According to HSE06, a free-standing 2D crystal of CrSiTe₃ (ε_biax = +3% in plane) has an electron affinity χ of 4.5 eV.

According to LDA, a free-standing 2D crystal of MoTe₂ (ε_biax = -0.5% in plane) has an electron affinity χ of 3.9 eV.

At the PBE level, a sheet of MoSeS (remark: doubtful) shows an electron affinity χ of 3.7 eV.

According to HSE06@PBE, a free-standing 2D crystal of In₆TeS₂Se₃ (ε_biax = -1.2% in plane) (remark: doubtful) has an electron affinity χ of 4.0 eV.

According to LDA, a sheet of CaCl2 (-1.5% uniaxial strain in its plane, at right angles to a shortest lattice vector) has an electron affinity χ of 2.7 eV.

According to rev-vdW-DF2, a free-standing 2D crystal of GeSb₂S₄ (remark: doubtful) has an electron affinity χ of 6.1 eV.

At the rSCAN level, a free-standing 2D crystal of SnSb₂Te₄ (ε_biax = -1% in plane) shows an electron affinity χ of 4.0 eV.

At the HSE06 level, a free-standing 2D crystal of SnHfSe₂S₂ (remark: doubtful) shows an electron affinity χ of 6.2 eV.

According to LDA, a free-standing 2D crystal of Ga₄Te₂SeS (uniaxial strain of +1% parallel to the shortest primitive vector) has an electron affinity χ of 4.2 eV.

According to PBEsol, a free-standing 2D crystal of Bi₂Te₃ (ε_biax = -1% in plane) has an electron affinity χ of 4.3 eV.

At the r2SCAN level, a free-standing 2D crystal of CoCdBr₄ shows an electron affinity χ of 5.3 eV.

At the r2SCAN level, a free-standing 2D crystal of NiClI (remark: doubtful) shows an electron affinity χ of 5.4 eV.

According to PBE, a free-standing 2D crystal of CrPO₄ (remark: doubtful) has an electron affinity χ of 5.3 eV.

At the HSE06+D4 level, a sheet of BiInS3 (remark: doubtful) shows an electron affinity χ of 4.5 eV.

According to HSE03, a sheet of MoS2 has an electron affinity χ of 4.1 eV.

At the LDA level, a free-standing 2D crystal of ZrHf₂S₂Se₄ (ε_biax = +2% in plane) shows an electron affinity χ of 5.3 eV.

At the AM05 level, a sheet of Pb2SSe (remark: doubtful) shows an electron affinity χ of 3.0 eV.

According to AM05, a sheet of MoSeTe (remark: doubtful) has an electron affinity χ of 4.7 eV.

At the r2SCAN level, a free-standing 2D crystal of CoBrCl shows an electron affinity χ of 5.3 eV.

At the PBEsol level, a sheet of Sn3ZnO4 (+4.5% biaxial strain in its plane) (remark: doubtful) shows an electron affinity χ of 2.8 eV.

At the HSE06@PBE level, a free-standing 2D crystal of ZrHfS₄ (uniaxial strain of +2.4% parallel to the shortest primitive vector) shows an electron affinity χ of 4.8 eV.

At the revPBE level, a sheet of Mo2S3Se (-1% biaxial strain in its plane) (remark: doubtful) shows an electron affinity χ of 3.5 eV.

At the PBE+D3 level, a free-standing 2D crystal of GeSe (remark: doubtful) shows an electron affinity χ of 2.9 eV.

At the PBE level, a free-standing 2D crystal of CuCl₂ shows an electron affinity χ of 6.4 eV.

According to PBE0@PBE, a free-standing 2D crystal of Al₄Te₂SeS (remark: doubtful) has an electron affinity χ of 3.2 eV.

At the LDA level, a free-standing 2D crystal of Bi₂Se₂Te (ε_biax = +1% in plane) shows an electron affinity χ of 5.1 eV.

According to PBEsol+D3(BJ), a free-standing 2D crystal of GaTe has an electron affinity χ of 3.8 eV.

At the PBEsol level, a free-standing 2D crystal of MgSnO₂ (ε_biax = -1% in plane) shows an electron affinity χ of 3.0 eV.

At the PBEsol level, a sheet of ZrSnN2Cl2 shows an electron affinity χ of 5.7 eV.

At the optB88-vdW level, a free-standing 2D crystal of Al₂SeS shows an electron affinity χ of 4.0 eV.

At the WC level, a free-standing 2D crystal of GeS₂ (uniaxial strain of +3% in the sheet plane, transverse to the shortest primitive vector, no Poisson relaxation) shows an electron affinity χ of 4.5 eV.

According to PBEsol, a free-standing 2D crystal of FeCrBr₆ (ε_biax = +1.6% in plane) (remark: not the ground state) has an electron affinity χ of 6.2 eV.